Simulation summary

compound & functional & remark & binding energy of the free neutral atom to the sheet (positive if bound) [eV] \\
\hline
interstitial Mo atom inside a free-standing 2H-MoS$_{2}$ monolayer at +2% biaxial strain & r2SCAN+rVV10 & not checked against measurements & 2.45 \\
isolated phosphorus adatom on an unsupported 2H-MoSe$_{2}$ monolayer & r2SCAN+rVV10 & the same atoms are lower as another defect; not checked against measurements & 0.53 \\